Sr on Ga's site in β-Ga2O3 [C2/m] (octahedral Ga site, charge -1, no free-carrier scattering, averaged over directions) was studied in r²SCAN + T-matrix and Boltzmann transport (remark: this method missed its lab check on dopants that give free carriers; the defect's scattering is probably a little low), where its threshold defect concentration (lowering the lattice thermal conductivity at 300 K by 10%) equals 2.4e+19 cm⁻³ and its threshold defect concentration (lowering the lattice thermal conductivity at 300 K by 50%) equals 4.8e+20 cm⁻³.

Interstitial P in monoclinic HfO2 [P21/c] (charge +3, no free-carrier scattering, averaged over directions) was studied in r²SCAN + T-matrix and Boltzmann transport (remark: this method missed its lab check on dopants that give free carriers; the defect's scattering is probably a little low; the host's anharmonic force constants fit less well than usual), where its threshold defect concentration (lowering the lattice thermal conductivity at 300 K by 10%) equals 2.8e+19 cm⁻³ and its threshold defect concentration (lowering the lattice thermal conductivity at 300 K by 50%) equals 4.4e+20 cm⁻³.

Within r²SCAN + T-matrix and Boltzmann transport, a Cr dopant on an Al site in wurtzite AlN [P6₃mc] (q = -1, 4 unpaired e⁻, directional avg., excl. free-carrier scattering) (remark: this method missed its lab check on dopants that give free carriers; the defect's scattering is probably a little low; leaves out scattering by the defect's spin or reorientation) is found to have a threshold defect concentration (lowering the lattice thermal conductivity at 300 K by 10%) of 2.9e+18 cm⁻³ and a threshold defect concentration (lowering the lattice thermal conductivity at 300 K by 50%) of 5.5e+19 cm⁻³.

An Al dopant on a Zn site in cubic ZnTe (+1 charge state, excluding phonon scattering by free carriers) was studied in r²SCAN + T-matrix and Boltzmann transport (remark: this method missed its lab check on dopants that give free carriers; the defect's scattering is probably a little low), where its threshold defect concentration (lowering the lattice thermal conductivity at 300 K by 10%) equals 1e+20 cm⁻³.